First-principles data

Compound	Space group	System	Theory	Remark	top zone-centre optical mode [1/cm]
Cd3SnS2Se2	Cmmm, no. 65	at the lattice parameters of Pb3SnS2Se2	r²SCAN	without LO-TO splitting	153
SrCaMgSe3	C2/c, no. 15	-	HSE06	without LO-TO splitting	249
LiNbO2	P6_3/mmc, no. 194	biaxially strained by -1% in the (10-10) plane	r²SCAN	without LO-TO splitting	724
Rb5ClI4	Immm, no. 71	-	GGA-PBEsol	without LO-TO splitting	114